Calculated properties

formula; system; method; remark; result
F⁻-induced Si–N bond scission in the SiCN model cluster Si(OH)3-N(CH3)2 in water; 1 M etchant, 3 more waters treated explicitly, associative channel; r2SCAN-D4/SMD//B3LYP-D4; "this method missed its lab check; the change with temperature is unreliable; ωB97M-V's Si-N barriers are far below those from measured etch rates"; log10 of the Eyring rate per bond in s⁻¹ (80 °C, 1 mol/L of etchant) 5.3
F⁻-induced Ge–Si bond scission in the SiGe model cluster Ge(OH)3-SiH3 in water; 1 M etchant, 3 more waters treated explicitly, associative channel; DLPNO-CCSD(T)/CBS//B3LYP-D4 plus ωB97M-V/SMD solvation; "this method missed its lab check; the change with temperature is unreliable; ωB97M-V's barriers for Ge and SiGe are far above those from measured etch rates"; log10 of the Eyring rate per bond in s⁻¹ (80 °C, 1 mol/L of etchant) -11.4
Ta–N bond-breaking step in wet etching of surface-oxidized tantalum nitride by aqueous HF with H3O⁺ (TaO(OH)2-NHTaO(OH)2 cluster); with 3 extra waters treated explicitly, 1 mol L⁻¹ preassembled etchant, metal first coordinates the incoming group; PBE0-D3(BJ)/SMD//B3LYP-D4; "this method missed its lab check; the change with temperature is unreliable; the metal has fewer neighbors than in many solids, so may react far more easily than its film; the metal may hold too few waters; ωB97M-V's barriers on metals are below measured ones; forms with a further bridge, which can be much lower, were left out"; log10 of the Eyring rate per bond in s⁻¹ (80 °C, 1 mol/L of preassociated etchant) 5.4
the aqueous cleavage of the Si-N bond of Si(NHSiH3)3-NH2 (a cluster model of silicon nitride) by F⁻; 3 further explicit waters, etchant at 1 mol/L, associative path; PBE0-D3(BJ)/SMD//B3LYP-D4; "this method missed its lab check; the change with temperature is unreliable; ωB97M-V's Si-N barriers are far below those from measured etch rates"; log10 of the Eyring rate per bond in s⁻¹ (80 °C, 1 mol/L of etchant) 1.6
OH⁻-induced B–F cleavage of the [BF3-F]⁻ anion in water; extra explicit H2O: 3, etchant: 1 mol/L, pathway: direct, no adduct; ωB97M-V/C-PCM//B3LYP-D4; "this method missed its lab check; the change with temperature is unreliable; continuum solvation is poor at so high a charge"; log10 of the Eyring rate per bond in s⁻¹ (80 °C, 1 mol/L of etchant) -17.8
aqueous-phase Si–H bond breaking induced by OH⁻ in the SiH2(GeH3)–H cluster representing SiGe; 1 M etchant, 3 more waters treated explicitly, associative channel; PBE0-D3(BJ)/SMD//B3LYP-D4; "this method missed its lab check; the change with temperature is unreliable"; log10 of the Eyring rate per bond in s⁻¹ (80 °C, 1 mol/L of etchant) 1.6
the aqueous cleavage of the Si-O bond of Si(OH)3-OPO(OH)2 (a cluster model of phosphosilicate glass) by H3PO4; 3 further explicit waters, etchant at 1 mol/L, associative path; r2SCAN-D4/SMD//B3LYP-D4; "this method missed its lab check; the change with temperature is unreliable"; "log10 of the Eyring rate per bond in s⁻¹ (80 °C, 1 mol/L of etchant) 7.9; log10 of the Eyring rate per bond in s⁻¹ (160 °C, 1 mol/L of etchant) 7.6"
Cl⁻-induced Sn–O bond scission in the SnO2 model cluster Sn(OH)3-OSn(OH)3 in water; 3 additional explicit water molecules, 1 M etchant, pathway in which the metal first binds the incoming group; ωB97M-V/C-PCM//B3LYP-D4; "this method missed its lab check; the change with temperature is unreliable; the metal has fewer neighbors than in many solids, so may react far more easily than its film; the metal may hold too few waters; ωB97M-V's barriers on metals are below measured ones; forms with a further bridge, which can be much lower, were left out"; log10 of the Eyring rate per bond in s⁻¹ (80 °C, 1 mol/L of etchant) 6.6
F⁻-induced Si–Ge bond scission in the SiGe model cluster SiF3-GeH3 in water; 1 M etchant, 3 more waters treated explicitly, associative channel; DLPNO-CCSD(T)/CBS//B3LYP-D4 plus ωB97M-V/SMD solvation; "this method missed its lab check; the change with temperature is unreliable; ωB97M-V's barriers for Ge and SiGe are far above those from measured etch rates"; log10 of the Eyring rate per bond in s⁻¹ (80 °C, 1 mol/L of etchant) 4.9
wet-etch step in which aqueous HF2⁻ breaks the Ga-N bond of the GaN cluster model Ga(OH)2(H2O)-NHGa(OH)2(H2O); 3 additional explicit water molecules, 1 M etchant, pathway in which the metal first binds the incoming group; ωB97M-V/C-PCM//B3LYP-D4; "this method missed its lab check; the change with temperature is unreliable; the metal has fewer neighbors than in many solids, so may react far more easily than its film; the metal may hold too few waters; ωB97M-V's barriers on metals are below measured ones; forms with a further bridge, which can be much lower, were left out"; log10 of the Eyring rate per bond in s⁻¹ (80 °C, 1 mol/L of etchant) 4.2
bond-cleaving attack of F⁻ in water on the Ti–N bond of TiF3-NH2 (a model cluster for an oxidized Ti nitride surface); 3 additional explicit water molecules, 1 M etchant, pathway in which the metal first binds the incoming group; ωB97M-V/C-PCM//B3LYP-D4; "this method missed its lab check; the change with temperature is unreliable; the metal has fewer neighbors than in many solids, so may react far more easily than its film; the metal may hold too few waters; ωB97M-V's barriers on metals are below measured ones"; log10 of the Eyring rate per bond in s⁻¹ (80 °C, 1 mol/L of etchant) 7.3
the aqueous cleavage of the In-Sb bond of InCl2(H2O)-SbH2 (a cluster model of InSb) by H3PO4; 3 further explicit waters, etchant at 1 mol/L, a path on which the metal first binds the new group; LC-ωPBE-D3(BJ)/SMD//B3LYP-D4; "this method missed its lab check; the change with temperature is unreliable; the metal has fewer neighbors than in many solids, so may react far more easily than its film; the metal may hold too few waters; ωB97M-V's barriers on metals are below measured ones"; "log10 of the Eyring rate per bond in s⁻¹ (80 °C, 1 mol/L of etchant) 0.2; log10 of the Eyring rate per bond in s⁻¹ (160 °C, 1 mol/L of etchant) 0.6"